Calculated properties

- MnHfO₃(101̄7) slab in R3̄: DFT-r2SCAN surface energy 0.89 J/m²
- PdTa₂O₇ in Pnma: r2SCAN+rVV10 density 8.41 g/cm³, energy above competing phases 38 meV/atom, cohesive energy 6.41 eV/atom